Relaxed structures from a DFT study of Cd on Ga's site at the threading edge (a-type) dislocation in GaN (P63mc)

They can include metastable forms and reference structures, such as a clean host or a free molecule. Learned potentials proposed many of the starting structures, and made any amorphous part.

The defect in the dipole's cell (CdGa339N340, charge +1), relaxed in r2SCAN:
680
Lattice="27.1054 0 -0.0001 1.511 27.6512 -0.0001 0 0 10.3674" pbc="T T T"
Ga 12.82 1.764 -0.001
Ga 26.253 1.755 -0.001
Ga 2.56 1.932 -0.001
Ga 9.426 1.94 -0.001
Ga 5.997 2.107 0
Ga 4.134 4.712 0.011
Ga 7.857 4.728 0.012
Ga 1.946 7.349 -0.001
Ga 10.043 7.395 -0.001
Ga 17.971 9.797 0
Ga 21.074 9.764 0
Ga 24.168 9.844 0.001
Ga 14.907 9.936 0
Ga 27.196 10.044 0.003
Ga 11.893 10.125 0.002
Ga 3.004 10.391 0.003
Ga 8.977 10.429 0.003
Ga 5.989 10.624 0.002
Ga 19.516 12.532 0.001
Ga 22.58 12.554 0.001
Ga 16.492 12.684 -0.001
Ga 25.587 12.762 0
Ga 13.498 12.889 0
Ga 1.441 13.061 0
Ga 10.527 13.124 0.001
Ga 4.446 13.284 0.004
Ga 7.517 13.303 0.004
Ga 15.073 15.656 -0.001
Ga 26.977 15.768 0
Ga 12.078 15.859 0.001
Ga 2.89 15.981 0.003
Ga 9.047 16.019 0.003
Ga 5.966 16.064 0.003
Ga 16.722 18.41 0.005
Ga 25.327 18.479 0.001
Ga 13.695 18.6 0.001
Ga 1.267 18.686 0.002
Ga 10.621 18.746 0.001
Ga 4.374 18.799 0.001
Ga 7.504 18.817 0.001
Ga 17.486 23.904 0
Ga 24.57 23.92 0
Ga 14.131 24.072 0.001
Ga 19.348 26.484 0.002
Ga 22.734 26.509 0.001
Ga 15.938 26.662 0.005
Ga 26.15 26.671 -0.001
Ga 12.553 26.834 -0.001
N 5.207 7.796 1.938
N 6.784 7.806 1.938
N 17.974 9.805 1.945
N 21.078 9.77 1.944
N 14.901 9.946 1.947
N 24.175 9.852 1.944
N 11.871 10.137 1.947
N 27.215 10.054 1.945
N 3.036 10.378 1.928
N 8.94 10.417 1.929
N 5.987 10.652 1.915
N 19.524 12.544 1.936
N 22.575 12.566 1.936
N 16.5 12.693 1.941
N 25.58 12.775 1.94
N 13.504 12.904 1.944
N 1.433 13.069 1.938
N 10.53 13.131 1.939
N 4.435 13.296 1.934
N 7.524 13.315 1.934
N 21.04 15.257 1.919
N 18.046 15.409 1.931
N 24.013 15.472 1.931
N 15.076 15.666 1.943
N 26.967 15.784 1.941
N 12.083 15.872 1.943
N 2.881 15.991 1.94
N 9.054 16.029 1.941
N 5.966 16.069 1.941
N 19.599 18.044 1.912
N 22.46 18.115 1.911
N 16.681 18.402 1.943
N 25.351 18.496 1.939
N 13.678 18.61 1.943
N 1.277 18.695 1.942
N 4.377 18.8 1.944
N 7.505 18.819 1.945
N 10.617 18.752 1.944
N 18.568 20.982 1.875
N 23.414 21.163 1.939
N 15.473 21.289 1.95
N 26.572 21.342 1.945
N 12.303 21.441 1.95
N 2.674 21.482 1.95
N 21.303 23.743 1.914
N 17.334 23.944 1.909
N 19.526 1.529 1.963
N 16.194 1.583 1.964
N 22.876 1.592 1.962
N 26.262 1.733 1.963
N 12.808 1.754 1.964
N 2.566 1.912 1.966
N 9.417 1.925 1.967
N 5.995 2.088 1.976
N 17.882 4.275 1.958
N 21.168 4.263 1.959
N 24.483 4.341 1.96
N 14.585 4.367 1.961
N 0.739 4.498 1.966
N 11.236 4.536 1.967
N 4.173 4.707 1.979
N 7.814 4.725 1.98
N 19.524 7.003 1.952
N 22.738 7.027 1.953
N 16.319 7.067 1.953
N 25.965 7.145 1.954
N 13.114 7.206 1.956
N 2.104 7.362 1.953
N 9.88 7.41 1.953
N 5.894 21.549 1.951
N 9.107 21.534 1.951
N 24.619 23.906 1.964
N 14.09 24.062 1.959
N 27.975 24.084 1.957
N 4.203 24.223 1.958
N 10.791 24.21 1.958
N 7.502 24.267 1.958
N 19.36 26.44 1.972
N 22.762 26.505 1.968
N 26.162 26.647 1.962
N 15.915 26.664 1.966
N 2.452 26.817 1.962
N 12.543 26.818 1.962
N 5.833 26.968 1.965
N 9.176 26.968 1.965
Ga 17.854 0.655 2.588
Ga 21.211 0.693 2.591
Ga 14.466 0.833 2.593
Ga 24.595 0.83 2.591
Ga 0.892 0.999 2.593
Ga 11.085 0.999 2.593
Ga 4.31 1.165 2.593
Ga 7.681 1.166 2.593
Ga 16.221 3.428 2.591
Ga 19.52 3.374 2.59
Ga 22.838 3.43 2.591
Ga 12.882 3.585 2.594
Ga 26.188 3.565 2.594
Ga 2.481 3.742 2.602
Ga 9.504 3.757 2.602
Ga 5.996 3.955 2.608
Ga 17.908 6.115 2.591
Ga 21.135 6.102 2.591
Ga 14.686 6.207 2.592
Ga 24.377 6.176 2.592
Ga 0.527 6.327 2.595
Ga 11.452 6.37 2.595
Ga 3.797 6.51 2.608
Ga 8.196 6.53 2.609
Ga 19.518 8.839 2.593
Ga 16.399 8.906 2.594
Ga 22.65 8.861 2.594
Ga 13.323 9.049 2.596
Ga 25.759 8.978 2.597
Ga 1.697 9.188 2.603
Ga 10.293 9.243 2.603
Ga 4.604 9.572 2.611
Ga 7.383 9.588 2.611
Ga 17.975 11.635 2.594
Ga 21.056 11.595 2.593
Ga 24.133 11.68 2.595
Ga 14.941 11.789 2.594
Ga 27.149 11.898 2.594
Ga 11.944 11.992 2.594
Ga 3.002 12.207 2.598
Ga 8.973 12.247 2.598
Ga 5.986 12.42 2.602
Ga 19.506 14.354 2.592
Ga 22.579 14.375 2.593
Ga 16.491 14.524 2.591
Ga 25.579 14.606 2.591
Ga 13.517 14.754 2.591
Ga 1.433 14.903 2.593
Ga 10.526 14.968 2.593
Ga 4.442 15.106 2.596
Ga 7.504 15.125 2.596
Ga 21.042 17.029 2.591
Ga 18.04 17.219 2.588
Ga 24.015 17.282 2.589
Ga 15.115 17.512 2.591
Ga 26.933 17.621 2.592
Ga 12.108 17.713 2.591
Ga 2.856 17.817 2.593
Ga 5.948 17.894 2.593
Ga 9.048 17.856 2.592
Ga 19.793 19.813 2.572
Ga 22.206 19.882 2.567
Ga 16.949 20.237 2.582
Ga 25.083 20.317 2.584
Ga 13.845 20.446 2.584
Ga 28.219 20.519 2.585
Ga 4.304 20.629 2.588
Ga 7.5 20.649 2.589
Ga 10.685 20.584 2.587
Cd 19.27 22.983 2.568
Ga 22.967 22.982 2.589
Ga 15.726 23.129 2.579
Ga 26.345 23.166 2.586
Ga 2.571 23.312 2.586
Ga 12.414 23.276 2.586
Ga 5.865 23.383 2.588
Ga 9.138 23.369 2.588
Ga 21.092 25.564 2.583
Ga 17.569 25.707 2.582
Ga 24.496 25.743 2.585
Ga 14.198 25.894 2.585
Ga 27.896 25.915 2.589
Ga 10.834 26.048 2.589
Ga 4.171 26.061 2.589
Ga 7.506 26.108 2.589
N 17.911 6.122 4.545
N 21.13 6.111 4.544
N 14.706 6.211 4.544
N 24.355 6.183 4.544
N 0.456 6.324 4.544
N 11.527 6.361 4.545
N 3.57 6.491 4.53
N 8.428 6.51 4.531
N 19.516 8.836 4.538
N 16.4 8.899 4.538
N 22.646 8.859 4.537
N 13.336 9.034 4.538
N 25.746 8.967 4.537
N 1.666 9.166 4.537
N 10.326 9.218 4.539
N 4.54 9.537 4.513
N 7.45 9.553 4.514
N 17.966 11.623 4.533
N 21.056 11.587 4.532
N 24.142 11.668 4.532
N 14.934 11.773 4.535
N 27.159 11.88 4.534
N 11.936 11.97 4.538
N 3.003 12.192 4.528
N 8.974 12.231 4.529
N 5.987 12.373 4.519
N 19.498 14.339 4.523
N 22.589 14.362 4.524
N 16.489 14.516 4.53
N 25.589 14.595 4.529
N 13.511 14.736 4.536
N 1.442 14.888 4.532
N 10.517 14.952 4.534
N 4.449 15.083 4.53
N 7.496 15.102 4.53
N 21.039 17.004 4.504
N 18.08 17.233 4.516
N 23.988 17.287 4.515
N 15.142 17.505 4.537
N 26.917 17.609 4.534
N 12.114 17.7 4.538
N 2.852 17.805 4.535
N 9.044 17.844 4.537
N 5.945 17.884 4.536
N 20.232 19.85 4.522
N 21.813 19.869 4.518
N 17.131 20.241 4.547
N 24.934 20.302 4.538
N 13.896 20.441 4.544
N 28.177 20.518 4.543
N 4.291 20.632 4.543
N 10.697 20.583 4.544
N 7.498 20.651 4.543
N 2.561 23.328 4.55
N 5.862 23.397 4.549
N 9.14 23.382 4.549
N 17.85 0.694 4.555
N 21.206 0.707 4.559
N 14.469 0.852 4.557
N 24.594 0.857 4.555
N 0.894 1.031 4.557
N 11.082 1.027 4.558
N 4.315 1.203 4.563
N 7.675 1.202 4.563
N 16.218 3.45 4.552
N 19.522 3.395 4.551
N 22.836 3.447 4.552
N 12.886 3.601 4.554
N 26.184 3.587 4.554
N 2.476 3.766 4.564
N 9.508 3.778 4.565
N 5.996 4.025 4.581
N 22.887 22.963 4.569
N 15.776 23.125 4.56
N 26.313 23.17 4.554
N 12.429 23.287 4.551
N 21.051 25.581 4.567
N 17.601 25.737 4.557
N 24.483 25.761 4.554
N 14.202 25.916 4.553
N 27.892 25.941 4.553
N 4.174 26.09 4.555
N 7.505 26.131 4.554
N 10.83 26.074 4.555
N 19.23 22.953 4.803
Ga 4.881 7.717 5.101
Ga 7.114 7.732 5.102
Ga 19.523 1.548 5.18
Ga 16.192 1.604 5.181
Ga 22.866 1.606 5.183
Ga 12.821 1.762 5.184
Ga 26.253 1.754 5.183
Ga 2.559 1.929 5.185
Ga 9.428 1.937 5.185
Ga 5.997 2.109 5.183
Ga 17.883 4.285 5.18
Ga 21.163 4.276 5.18
Ga 14.595 4.376 5.18
Ga 24.469 4.353 5.181
Ga 0.713 4.505 5.18
Ga 11.265 4.536 5.18
Ga 4.125 4.723 5.189
Ga 7.866 4.738 5.19
Ga 19.522 7.006 5.181
Ga 22.72 7.031 5.181
Ga 16.334 7.067 5.181
Ga 25.912 7.144 5.181
Ga 13.167 7.203 5.18
Ga 1.946 7.351 5.187
Ga 10.043 7.396 5.187
Ga 17.972 9.798 5.184
Ga 21.073 9.765 5.185
Ga 24.165 9.845 5.186
Ga 14.91 9.937 5.184
Ga 27.192 10.046 5.187
Ga 11.897 10.126 5.186
Ga 3.007 10.38 5.185
Ga 8.973 10.418 5.185
Ga 5.989 10.584 5.175
Ga 19.516 12.532 5.186
Ga 22.578 12.556 5.187
Ga 16.493 12.684 5.184
Ga 25.586 12.764 5.184
Ga 13.499 12.89 5.184
Ga 1.44 13.061 5.184
Ga 10.528 13.124 5.185
Ga 4.448 13.274 5.186
Ga 7.515 13.293 5.186
Ga 21.036 15.24 5.191
Ga 18.047 15.41 5.186
Ga 24.017 15.461 5.186
Ga 15.074 15.657 5.184
Ga 26.977 15.769 5.184
Ga 12.078 15.86 5.185
Ga 2.891 15.978 5.186
Ga 9.046 16.017 5.186
Ga 5.966 16.06 5.186
Ga 19.638 18.071 5.195
Ga 22.416 18.098 5.193
Ga 16.725 18.412 5.187
Ga 25.326 18.479 5.19
Ga 13.697 18.601 5.185
Ga 1.267 18.685 5.186
Ga 10.622 18.745 5.185
Ga 4.374 18.797 5.185
Ga 7.504 18.816 5.185
Ga 18.829 21.133 5.227
Ga 23.231 21.159 5.187
Ga 15.567 21.287 5.177
Ga 26.504 21.338 5.181
Ga 12.335 21.444 5.181
Ga 2.654 21.489 5.181
Ga 9.115 21.539 5.182
Ga 5.89 21.556 5.182
Ga 21.03 23.708 5.235
Ga 17.533 23.895 5.215
Ga 24.561 23.923 5.188
Ga 14.141 24.072 5.18
Ga 27.957 24.103 5.183
Ga 4.2 24.241 5.182
Ga 10.806 24.222 5.182
Ga 7.506 24.281 5.182
Ga 19.349 26.482 5.173
Ga 22.729 26.499 5.18
Ga 15.94 26.656 5.18
Ga 26.148 26.669 5.183
Ga 2.448 26.841 5.183
Ga 12.555 26.832 5.182
Ga 5.837 26.988 5.182
Ga 9.177 26.984 5.182
N 19.525 1.528 7.146
N 16.194 1.582 7.147
N 22.868 1.58 7.147
N 12.814 1.745 7.148
N 26.259 1.73 7.147
N 17.882 4.274 7.142
N 21.168 4.262 7.142
N 24.48 4.337 7.144
N 14.585 4.366 7.145
N 0.738 4.496 7.148
N 11.238 4.532 7.149
N 19.524 7.004 7.136
N 22.737 7.027 7.137
N 16.32 7.067 7.138
N 25.963 7.144 7.14
N 13.115 7.206 7.141
N 2.104 7.359 7.146
N 9.881 7.407 7.147
N 17.975 9.808 7.129
N 21.078 9.772 7.128
N 14.902 9.947 7.131
N 24.173 9.854 7.129
N 11.872 10.137 7.132
N 27.215 10.053 7.13
N 3.036 10.378 7.116
N 8.94 10.417 7.116
N 5.987 10.655 7.092
N 19.524 12.551 7.121
N 22.573 12.574 7.121
N 16.5 12.696 7.125
N 25.581 12.774 7.124
N 13.505 12.907 7.129
N 1.434 13.068 7.123
N 10.53 13.132 7.124
N 4.435 13.297 7.117
N 7.525 13.316 7.117
N 21.036 15.282 7.108
N 18.044 15.419 7.118
N 24.019 15.47 7.117
N 15.079 15.673 7.127
N 26.97 15.782 7.125
N 12.084 15.874 7.126
N 2.882 15.991 7.124
N 9.055 16.03 7.125
N 5.967 16.07 7.125
N 19.572 18.095 7.099
N 22.482 18.126 7.097
N 16.686 18.424 7.123
N 25.36 18.496 7.124
N 13.679 18.613 7.127
N 1.281 18.695 7.126
N 4.379 18.801 7.128
N 7.507 18.819 7.129
N 10.619 18.753 7.128
N 23.462 21.168 7.11
N 15.479 21.29 7.125
N 26.578 21.34 7.131
N 12.308 21.443 7.133
N 2.677 21.482 7.133
N 5.896 21.549 7.135
N 9.109 21.534 7.135
N 24.579 23.904 7.149
N 14.122 24.06 7.14
N 27.965 24.083 7.142
N 4.201 24.223 7.142
N 10.801 24.209 7.142
N 7.505 24.267 7.142
N 19.354 26.454 7.147
N 15.933 26.637 7.145
N 26.153 26.641 7.147
N 2.449 26.816 7.146
N 12.55 26.813 7.146
N 5.833 26.967 7.149
N 9.178 26.967 7.149
N 2.565 1.912 7.152
N 9.419 1.924 7.153
N 5.995 2.086 7.16
N 4.172 4.709 7.161
N 7.815 4.726 7.162
N 5.213 7.797 7.153
N 6.778 7.807 7.153
N 18.577 21.125 7.156
N 21.074 23.649 7.207
N 17.488 23.884 7.184
N 22.732 26.47 7.15
Ga 19.902 19.916 7.704
Ga 22.137 19.954 7.68
Ga 17.853 0.663 7.773
Ga 21.2 0.676 7.772
Ga 14.472 0.82 7.774
Ga 24.591 0.826 7.775
Ga 0.891 0.999 7.777
Ga 11.086 0.997 7.777
Ga 4.31 1.165 7.775
Ga 7.682 1.165 7.775
Ga 16.219 3.428 7.774
Ga 19.522 3.374 7.774
Ga 22.834 3.423 7.774
Ga 12.883 3.58 7.776
Ga 26.188 3.563 7.776
Ga 2.484 3.746 7.781
Ga 9.501 3.76 7.781
Ga 5.997 3.956 7.782
Ga 17.908 6.114 7.775
Ga 21.135 6.101 7.775
Ga 14.686 6.207 7.775
Ga 24.376 6.174 7.775
Ga 0.53 6.327 7.772
Ga 11.45 6.367 7.772
Ga 3.825 6.525 7.774
Ga 8.169 6.545 7.774
Ga 19.518 8.84 7.777
Ga 16.4 8.907 7.778
Ga 22.65 8.862 7.778
Ga 13.323 9.049 7.779
Ga 25.758 8.977 7.78
Ga 1.699 9.185 7.782
Ga 10.292 9.241 7.781
Ga 4.609 9.557 7.764
Ga 7.378 9.573 7.764
Ga 17.976 11.638 7.777
Ga 21.055 11.599 7.777
Ga 24.131 11.684 7.778
Ga 14.942 11.79 7.777
Ga 27.15 11.896 7.777
Ga 11.944 11.992 7.777
Ga 3.005 12.205 7.776
Ga 8.972 12.245 7.776
Ga 5.986 12.419 7.776
Ga 19.507 14.366 7.776
Ga 22.574 14.388 7.776
Ga 16.493 14.529 7.775
Ga 25.58 14.605 7.775
Ga 13.52 14.758 7.775
Ga 1.435 14.902 7.776
Ga 10.527 14.969 7.776
Ga 4.443 15.106 7.778
Ga 7.505 15.126 7.778
Ga 21.035 17.077 7.761
Ga 18.047 17.238 7.773
Ga 24.013 17.288 7.772
Ga 15.122 17.522 7.774
Ga 26.936 17.62 7.775
Ga 12.11 17.715 7.775
Ga 2.858 17.817 7.776
Ga 5.95 17.894 7.776
Ga 9.05 17.857 7.776
Ga 16.958 20.25 7.775
Ga 25.081 20.315 7.772
Ga 13.85 20.449 7.768
Ga 28.222 20.52 7.769
Ga 4.306 20.63 7.771
Ga 10.687 20.586 7.771
Ga 7.502 20.65 7.772
Ga 19.15 22.914 7.781
Ga 22.925 22.944 7.771
Ga 15.744 23.113 7.768
Ga 26.328 23.161 7.765
Ga 2.567 23.312 7.769
Ga 12.427 23.276 7.768
Ga 5.865 23.383 7.771
Ga 9.142 23.369 7.771
Ga 21.045 25.556 7.775
Ga 17.595 25.719 7.778
Ga 24.482 25.736 7.773
Ga 14.205 25.891 7.773
Ga 27.892 25.914 7.773
Ga 10.837 26.047 7.773
Ga 4.17 26.061 7.773
Ga 7.507 26.107 7.773
N 17.85 0.695 9.742
N 21.208 0.71 9.738
N 14.467 0.854 9.737
N 24.595 0.858 9.738
N 0.895 1.035 9.74
N 11.08 1.03 9.741
N 4.315 1.205 9.746
N 7.674 1.204 9.746
N 19.522 3.396 9.735
N 22.837 3.449 9.735
N 16.216 3.451 9.736
N 12.883 3.603 9.737
N 26.187 3.589 9.737
N 2.483 3.775 9.746
N 9.502 3.787 9.747
N 17.91 6.122 9.728
N 21.132 6.112 9.728
N 14.701 6.211 9.728
N 24.36 6.184 9.728
N 0.468 6.322 9.725
N 11.514 6.359 9.725
N 3.63 6.501 9.719
N 8.365 6.519 9.72
N 19.516 8.836 9.721
N 16.398 8.898 9.721
N 22.648 8.858 9.721
N 13.331 9.034 9.722
N 25.752 8.966 9.72
N 1.679 9.165 9.72
N 10.314 9.217 9.721
N 4.562 9.556 9.691
N 7.429 9.573 9.691
N 17.965 11.622 9.716
N 21.057 11.586 9.716
N 24.144 11.667 9.716
N 14.932 11.772 9.719
N 27.163 11.878 9.718
N 11.933 11.968 9.721
N 3.009 12.192 9.709
N 8.969 12.232 9.71
N 5.986 12.391 9.698
N 19.497 14.338 9.707
N 22.59 14.36 9.706
N 16.488 14.516 9.714
N 25.59 14.593 9.714
N 13.509 14.734 9.719
N 1.444 14.887 9.715
N 10.516 14.951 9.717
N 4.449 15.088 9.713
N 7.497 15.108 9.713
N 21.04 17.001 9.678
N 18.08 17.236 9.704
N 23.99 17.284 9.703
N 15.14 17.503 9.719
N 26.919 17.608 9.718
N 12.112 17.698 9.721
N 2.852 17.806 9.719
N 9.044 17.845 9.72
N 5.945 17.885 9.72
N 20.25 19.843 9.738
N 21.819 19.865 9.734
N 17.103 20.234 9.721
N 24.935 20.303 9.731
N 13.889 20.439 9.728
N 28.178 20.519 9.728
N 4.291 20.632 9.727
N 10.694 20.584 9.727
N 7.497 20.652 9.727
N 22.909 22.951 9.73
N 15.749 23.115 9.724
N 26.317 23.171 9.733
N 2.562 23.329 9.732
N 12.425 23.288 9.732
N 5.862 23.398 9.732
N 9.139 23.382 9.732
N 21.049 25.603 9.741
N 17.601 25.754 9.736
N 24.483 25.761 9.74
N 14.202 25.917 9.738
N 27.893 25.943 9.737
N 4.174 26.091 9.738
N 7.505 26.132 9.738
N 10.829 26.075 9.738
N 5.996 4.027 9.762
N 19.212 22.938 9.767
Ga 19.523 1.55 10.365
Ga 16.19 1.605 10.365
Ga 22.868 1.609 10.365
Ga 17.882 4.286 10.364
Ga 21.164 4.277 10.364
Ga 14.593 4.377 10.364
Ga 24.47 4.354 10.364
Ga 0.715 4.502 10.366
Ga 11.262 4.534 10.365
Ga 19.522 7.006 10.365
Ga 22.722 7.03 10.365
Ga 16.331 7.067 10.364
Ga 25.917 7.144 10.364
Ga 13.162 7.202 10.363
Ga 4.797 7.804 10.358
Ga 7.197 7.821 10.36
Ga 21.036 15.241 10.364
Ga 18.048 15.411 10.365
Ga 24.016 15.46 10.365
Ga 19.646 18.082 10.357
Ga 22.413 18.108 10.352
Ga 18.829 21.101 10.357
Ga 23.211 21.14 10.361
Ga 15.559 21.283 10.365
Ga 26.503 21.338 10.36
Ga 12.332 21.444 10.364
Ga 2.654 21.49 10.365
Ga 9.114 21.54 10.366
Ga 5.89 21.557 10.366
Ga 21.097 23.725 10.357
Ga 27.959 24.104 10.364
Ga 4.2 24.242 10.365
Ga 10.803 24.223 10.365
Ga 7.505 24.281 10.365
Ga 2.449 26.843 10.366
Ga 5.837 26.988 10.366
Ga 9.177 26.985 10.366
